We ran DFT (r2SCAN) on CdBeSe2 (space group Pna21) and found that its theoretical Eg of the non-polar reference phase is 1.78 eV.
We ran r²SCAN+U on WP3O9 (space group Cc) and found that its theoretical Eg of the non-polar reference phase is 3.58 eV.